DFT results

Pd2Si (Fm-3m) by rSCAN → formation energy -0.6 eV per atom; vs measured: Pd2Si (P-62m): formation enthalpy = -240.2 kJ/mol
ZnScGaSe$_2$STe (P1, #1) by LAK (remark: doubtful: it includes the strain energy of another functional's geometry) → formation energy -1.0 eV per atom
AlInSi$_2$S$_6$ (Cm, #8), -1.2% uniaxial strain along [100] by MVS → calculated band gap 1.6 eV
CsClF$_6$ (R$\bar{3}$, #148), +0.8% biaxial strain in the (0001) plane by HSE06+BSE → binding energy of the lowest direct exciton 3.002 eV, energy of the lowest bright exciton 2.467 eV
BaLaPd$_2$P$_2$ (C2/m, #12) by HISS → density of states within about 0.4 eV of the Fermi level 0.205 states/eV per atom
BaHfP$_2$ (R$\bar{3}$m, #166) by PET-OMat-S (machine-learned potential) (remark: without LO-TO splitting) → highest zone-center phonon 313 cm⁻¹
Sr$_2$AgAl (Amm2, #38) by r2SCAN → volume 33 Å³ per atom
YInCu$_2$O$_4$ (R$\bar{3}$m, #166), 1 + 1 superlattice by LDA+U → hole mass (harmonic mean over directions) 3.294 m_e
Ra$_2$CdSeO$_6$ (Fm$\bar{3}$m, #225) by PBEsol → formation energy -1.7 eV per atom
CuSi$_2$ (Fm$\bar{3}$m, #225) by MACE-MPA-0 (machine-learned potential) → lowest optical phonon at the zone centre (negative if imaginary) 167.7 cm⁻¹
B2 NiMn (Pm$\bar{3}$m, #221), +4.5% uniaxial strain along [001] by HSE06 → calculated band gap 0.0 eV; vs measured: unstrained NiMn (L1_0, P4/mmm): band gap = 0 eV (a metal, no gap)
MoWSe$_2$Te$_2$ (P$\bar{6}$m2, #187) by r2SCAN+rVV10 → calculated band gap 0.8 eV
Ca$_4$Au (Pm$\bar{3}$m, #221) by HISS (remark: without LO-TO splitting) → highest zone-center phonon 204 cm⁻¹
Mg$_3$HgS$_4$ (P$\bar{4}$3m, #215), -0.75% uniaxial strain along [001] by DD-r2SCANH → calculated smallest direct gap 3.537 eV
ZrCu$_3$NiGa (R3m, #160) by LDA (remark: doubtful: it includes the strain energy of another functional's geometry) → formation energy -0.3 eV per atom
BaCa$_3$ZnAg (Imm2, #44) by PBEsol → bulk modulus 24 GPa
AlAu (P$\bar{3}$m1, #164), 4 + 4 superlattice by HSE06 (remark: doubtful) → density of states within about 0.4 eV of the Fermi level 0.267 states/eV per atom
BaPd2P2 (P4/mmm), on the lattice of CaPd2P2 by r2SCAN → resistivity times mean free path, ρλ (along c) 18.93 10⁻¹⁶ Ω m²
YCu$_5$Te (P4/mmm, #123) by WC → formation energy 0.2 eV per atom
nickel phosphorus triselenide (C2/m, #12), +1.2% biaxial strain in the (001) plane by r2SCAN+rVV10 (remark: not the ground state) → magnetic moment 0.4 μB per atom
Cs2Li4Br5Cl (I-42m), at 1 GPa by r2SCAN → calculated band gap 5.6 eV
Te3SeO8 (Ama2) by r2SCAN+D3(BJ) (remark: doubtful: the cell and its end members may not have kept one structure) → energy of mixing from SeO2 and TeO2 in the P42/mbc structure -0.492 meV/atom
cadmium monosulfide (P4$_2$/mnm, #136), -1.2% uniaxial strain along [110] by r2SCAN+D4 → static dielectric constant 8; vs measured: unstrained CdS (P63mc): static permittivity = 9.53 (single crystal, SAW substrate)
Ti$_5$MoSb$_2$ (P$\bar{4}$m2, #115) by r2SCAN (remark: doubtful) → resistivity from phonons at 300 K (in the basal plane) 125.2 μΩ cm, resistivity from phonons at 300 K (along c) 174.1 μΩ cm, electron-phonon coupling constant λ 1.363, electrons' mean free path at 300 K 0.861 nm